First-principles data

Within RPBE on r2SCAN geometries, one impact of a neutral 25 eV Ar atom on Si(100)-(2×1) with Cl-saturated dimers (1 Cl on each dimer Si) (incident along the normal, on a line that passes 0.51 Å from Cl 1.9 Å above the top and 0.27 Å from Si at the top, slab at 0 K, at the moment of the greatest force on the projectile) (remark: not checked against measurements; one trajectory, not a mean) is found to have a potential energy (relative to the slab at rest and the projectile far away) of 12.30 eV.
Within r2SCAN+rVV10 on r2SCAN geometries, one impact of a neutral 4 eV Xe atom on bare Pt(111) (incident at 45° from the normal, on a line that passes 0.44 Å from Pt at the top and 1.89 Å from Pt at the top, slab at 0 K, at the moment of the greatest force on the projectile) (remark: not checked against measurements; one trajectory, not a mean) is found to have a potential energy (relative to the slab at rest and the projectile far away) of 1.09 eV.
One impact of a neutral 25 eV H atom on monolayer of MoS2 (incident along the normal, on a line that passes 1.44 Å from S at the top and 1.89 Å from S at the top, slab at 0 K, at the moment of the greatest force on the projectile) was studied in r2SCAN+rVV10 on r2SCAN geometries (remark: not checked against measurements; one trajectory, not a mean), where its potential energy (relative to the slab at rest and the projectile far away) equals 0.49 eV.
One impact of a neutral 25 eV He atom on clean W(100) surface (incident along the normal, on a line that passes 1.87 Å from W at the top and 1.94 Å from W at the top, slab at 0 K, at the moment of the greatest force on the projectile) was studied in r2SCAN+rVV10 on r2SCAN geometries (remark: not checked against measurements; one trajectory, not a mean), where its potential energy (relative to the slab at rest and the projectile far away) equals 23.23 eV.
Within r2SCAN+rVV10 on r2SCAN geometries, one impact of a neutral 42 eV Ar atom on (0001) surface of graphite (incident along the normal, aimed at a point 0.1 Å from the highest C atom, on a line that passes 0.10 Å from C at the top and 1.36 Å from C at the top, slab at 0 K, at the moment of the greatest force on the projectile) (remark: not checked against measurements; one trajectory, not a mean) is found to have a potential energy (relative to the slab at rest and the projectile far away) of 20.06 eV.
Within RPBE on r2SCAN geometries, one impact of a neutral 25 eV Ar atom on fluorinated monoclinic HfO₂(-111) surface with 18.3 F atoms per nm² (incident along the normal, aimed at a point 0.1 Å from the highest Hf atom, on a line that passes 0.54 Å from F 1.8 Å above the top and 0.10 Å from Hf at the top, slab at 0 K, at the moment of the greatest force on the projectile) (remark: not checked against measurements; one trajectory, not a mean) is found to have a potential energy (relative to the slab at rest and the projectile far away) of 9.49 eV.
One impact of a neutral 15 eV Ar atom on amorphous SiO₂ with 1.4 free OH groups per nm² (incident along the normal, aimed at a point 0.1 Å from the highest Si atom, on a line that passes 1.28 Å from O at the top and 1.96 Å from H 0.1 Å above the top, slab at 0 K, at the moment of the greatest force on the projectile) was studied in RPBE on r2SCAN geometries (remark: not checked against measurements; one trajectory, not a mean; a learned potential made the glass), where its potential energy (relative to the slab at rest and the projectile far away) equals 7.96 eV.
One impact of a neutral 5 eV F atom on bare Cu(111) (incident along the normal, aimed at a point 0.1 Å from the highest Cu atom, on a line that passes 0.10 Å from Cu at the top and 1.36 Å from Cu 2.1 Å below the top, slab at 0 K, at the moment of the greatest force on the projectile) was studied in r2SCAN+rVV10 on r2SCAN geometries (remark: not checked against measurements; one trajectory, not a mean), where its potential energy (relative to the slab at rest and the projectile far away) equals 3.35 eV.
Within PBEsol on r2SCAN geometries, one impact of a neutral 5 eV H atom on clean Mo(110) surface (at normal incidence, aiming point 0.1 Å from the highest Mo atom, line of incidence 0.10 Å from surface Mo and 1.47 Å from Mo at a depth of 2.1 Å, substrate at 0 K, when the force on the projectile peaks) (remark: not checked against measurements; one trajectory, not a mean; leaves out the loss to the electrons, which may be larger) is found to have a potential energy (relative to the slab at rest and the projectile far away) of 4.86 eV.
Within r²SCAN, one impact of a neutral 5 eV H atom on rearranged form of amorphous Si3N4 with NH2 and NH (incident along the normal, on a line that passes 1.12 Å from N 4.2 Å below the top and 0.41 Å from Si 5.2 Å below the top, slab at 0 K, at the moment of the greatest force on the projectile) (remark: not checked against measurements; one trajectory, not a mean; a learned potential made the glass) is found to have a potential energy (relative to the slab at rest and the projectile far away) of 3.72 eV.